DFT results

r2SCAN+rVV10 gives the reaction MoO2Cl2 → MoO2Cl* + Cl* at a full inhibitor layer of (dimethylamino)trimethylsilane (bound by SiMe3(NMe2) → SiC5H14N* + ½ H2; 1.9 per nm²) on bare copper(110) (1.08 nm² periodic slab model) (remark: not checked against measurements) a ΔE_r for forming the adsorbed products from the non-interacting reactants of -2.14 eV.

transition-state theory on optB88-vdW//r2SCAN+rVV10 gives the reaction Ru(CO)3(dmbd·H)* + H2 → RuH(CO)3(dmbd·H)* + H* (with that H on an atom that held the fragment) on TiN(111), with a full layer of O in the places of the next N, and H on one O in three, carrying the product of O-H* + Ru(dmbd)(CO)3 → O-Ru(CO)3(dmbd·H)* (in-plane cell area 0.93 nm², pressure of the gas 10 Pa) (remark: not checked against measurements; includes a rearrangement of the surface; with estimated vibrations) a lg(k/s⁻¹) for the reaction starting from the adsorbed state, 250 °C of 12.3.

transition-state theory on r2SCAN+rVV10 predicts that the reaction Hf(NMe2)4 → HfC8H24N4(H)* (in which the surface's O-H bond parts, with what it took from the surface in brackets; Hf(NMe2)4 = tetrakis(dimethylamido)hafnium) at a full inhibitor layer of butyltrihydroxysilane (bound by Si(nBu)(OH)3 + OH* → SiC4H11O3* + H2O; 4.2 per nm²) on amorphous HfO₂ with 6.7×10¹⁴ OH/cm² (in-plane cell area 1.19 nm², pressure of the gas 10 Pa) (remark: not checked against measurements; from a constrained structure, not a true saddle; one patch of a glass that a learned potential made; the reference layer relaxed to a lower form; the top may be a constrained point on the way into the layer; with estimated vibrations) has a log10 of the attempt frequency for reaction from the adsorbed state in s⁻¹ at 250 °C of 9.4 and a lg(k/s⁻¹) for the reaction starting from the adsorbed state, 250 °C of 0.0.

transition-state theory on rev-vdW-DF2//r2SCAN+rVV10 gives the reaction [C9H15N2]* + Ru(EtCp)2 → EtCp* + [C9H15N2]Ru(EtCp)* (Ru(EtCp)2 = bis(ethylcyclopentadienyl)ruthenium) at a full inhibitor layer of 1,3-diisopropylimidazol-2-ylidene (bound by IiPr → C9H15N2* + ½ H2; 1.9 per nm²) on bare ruthenium(0001) (in-plane cell area 1.57 nm², pressure of the gas 10 Pa) (remark: not checked against measurements; from a constrained structure, not a true saddle; with estimated vibrations) a lg(k/s⁻¹) for the reaction starting from the adsorbed state, 250 °C of -45.2.